{"formula": "Al4RuMo", "sg": "#65", "case": "(100)-oriented surface, 6.8 Å film", "xc": "LDA", "density of states N(E) averaged over approximately E_F ± 0.2 eV [states/eV per atom]": 0.781}